Within HSE06+BSE, ScAg2BO4 (I-4) (on the lattice of Ag2AlBO4) is found to have a binding energy of the lowest direct exciton of 0.410 eV.
TlScK2I6 (R3) was studied in HSE06 hybrid DFT, where its calculated smallest direct gap equals 3.438 eV.
CoAg5 (Cmmm) was studied in PET-OMat-S (machine-learned potential) (remark: not the ground state), where its lowest optical phonon at the zone centre (negative if imaginary) equals 90.43 cm⁻¹.
HfFe5S6 (P-31m) was studied in r2SCAN meta-GGA (remark: not the ground state), where its formation energy equals -0.54 eV/atom.